Formula & Space group & System & Theory & Computed smallest direct gap [eV] \\
\hline
tetragonal Mg$_{2}$CdZnO$_{4}$ & I$\bar{4}$2m & (001) in-plane biaxial strain of +2.4% & rev-vdW-DF2 & 1.407 \\